crystal	system	method	remark	result
low-density amorphous InGaZnO4 (5.53 g/cm³)	Zn atom (bonded to 4 O; 3.63 Å from the defect) at an O vacancy (charge 0; the missing O was bonded to 3 In and 1 Ga; nearest metals In at 2.2 Å, Ga at 2.2 Å, In at 2.4 Å, In at 2.8 Å and In at 3.0 Å)	DFT (r2SCAN)	such values missed their lab check; a learned potential made the glass	zinc-67 quadrupolar coupling C_Q 26.6 MHz; η_Q 0.45
the reaction HCN* → CH* + N* on Ru(0001) precovered with 7.9 F per nm²	1.02 nm² cell	harmonic transition-state theory on rev-vdW-DF2	this method missed its lab check on clean surfaces' barriers; the layer rearranges into a higher form than its reference, and a lower one may exist; the barrier may be too low, as DFT didn't follow the whole path	log10 of the forward rate constant in s⁻¹ at 200 °C 3.6; log10 of the forward rate constant in s⁻¹ at 300 °C 5.1; log10 of the forward rate constant in s⁻¹ at 400 °C 6.2; lg(k_rev/s⁻¹) at 300 °C, site-normalised, unit coverages -5.5
hydroxylated monoclinic-phase HfO2(-111) with 2.3 terminal OH/nm² and 2.3 bridging OH/nm², after adsorbing 4.6 HCl/nm²	reaction HCl(g) → HCl(surface, split or whole), simulation cell with a 1.31 nm² cross-section parallel to the surface	HSE06//r2SCAN+rVV10	not checked against measurements	integral reaction energy at this coverage, averaged from zero coverage -1.32 eV; incremental reaction energy, averaged from 3.1 per nm² up to this coverage -0.93 eV
amorphous SiO2 with 4.1 OH per 100 Å² of surface	reaction [C2H3O2]* + HfCp(NMe2)3 → NMe2* + [C2H3O2]Hf(C5H5)(NMe2)2 (HfCp(NMe2)3 = (cyclopentadienyl)tris(dimethylamido)hafnium) at a full inhibitor layer of acetic acid (bound by AcOH + OH* → C2H3O2* + H2O; 3.4 per nm²), less one molecule per cell,, lateral cell area 1.45 nm², under 10 Pa of gas	transition-state theory on HSE06-D3(BJ)//r2SCAN+rVV10	not checked against measurements; an unconfirmed saddle; one patch of a glass that a learned potential made; the slab has a lower form; with estimated vibrations	log10 of the forward rate constant from the adsorbed state (s⁻¹) at 250 °C -2.1
SiI4/Si(100)-(2×1) with OH and H on opposite ends of each dimer and every OH on the same side of the row	coverage 0.85 × 10¹⁴ cm⁻², molecular state	r2SCAN+rVV10	-	deformation energy of the surface 0.07 eV; adsorbate deformation energy 0.01 eV; E_int between the deformed adsorbate and surface -0.71 eV; nonlocal vdW term of the adsorption energy -0.41 eV; ΔZPVE upon adsorption 0.01 eV; highest normal-mode wavenumber of the adsorbate in the harmonic approximation 404 cm⁻¹
scission of CH3C(CH3)O* into CH3CCH3* and O* on γ-TiAl(110) terminated by Al	-	r2SCAN+rVV10//rev-vdW-DF2	not checked against measurements; the slab's lower magnetic state isn't used	ΔE_rxn (species adsorbed separately) -0.82 eV
AlF3 on Mo(110)	-	RPBE//rev-vdW-DF2	the same calculation in rev-vdW-DF2 missed its lab check on binding energies	Gibbs free energy change on adsorption (harmonic) at 200 °C and 10 Pa -0.06 eV; Gibbs free energy change on adsorption (harmonic) at 300 °C and 10 Pa 0.18 eV; Gibbs free energy change on adsorption (harmonic) at 400 °C and 10 Pa 0.42 eV
bare (111) face of copper	methoxytrimethylsilane adsorbed, lateral cell area 0.88 nm², under 10 Pa of gas	transition-state theory on r2SCAN+rVV10	-	log10 θ_mol,eq (fractional, non-reactive) at 250 °C -7.0